DFT results

CmSeI (Pmmn, orthorhombic) / r2SCAN+rVV10 / largest atomic moment 6.74 μB / magnetisation 0.00 T / lead of parallel spins over the best other order -11 meV per magnetic atom
ZnSn2Sb2 (C2/m) / r2SCAN+rVV10 / volume 31.9 Å³/atom
PtCu2Al2 (I-42d, tetragonal) / HSE06 hybrid DFT / theoretical band gap 0.00 eV
Li6MgF8 (Fm-3m, cubic), (100) surface / r2SCAN meta-GGA / surface energy 0.46 J/m2